Calculated properties

FeS2O6F2 (space group P-1, No. 2), element: Fe by r2SCAN+U+V -> mean U_LR (r2SCAN) 7.43 eV, average intersite interaction V with the ligands from r2SCAN linear-response theory 1.33 eV